hydrogen diffusion along the Σ5 (210)[001] symmetric tilt grain boundary in fcc copper by r2SCAN (remark: this method missed its lab check) => interstitial H migration energy along [001] 0.17 eV, interstitial H migration energy along [1-20] 0.35 eV